First-principles data

When Au4Ba3 (space group R-3) is calculated with r²SCAN, the plasma energy ħω_p is 2.31 eV, the root-mean-square Fermi velocity is 3.20 ×10⁵ m/s, the ρ·λ is 31.7 ×10⁻¹⁶ Ω m², the ω_p,min is 2.28 eV, the largest principal plasma frequency is 2.36 eV and the product of bulk resistivity and mean free path (ρ_0λ) along the optimal axis is 30.3 ×10⁻¹⁶ Ω m².

When MoN2F5 (space group Immm) is calculated with r2SCAN+U+rVV10, the T_MF is 71 K, the θ_CW is -71 K, the spin-wave bandwidth is 36 meV and the fastest spin-wave speed is 22 km/s.

When CaIn2TiO6 (space group R3) is calculated with r²SCAN, the atomic volume is 12.4 A^3/atom.

When CrYF6 (space group C2/m) is calculated with r2SCAN+U+rVV10, the ΔH_f is -3.67 eV atom⁻¹.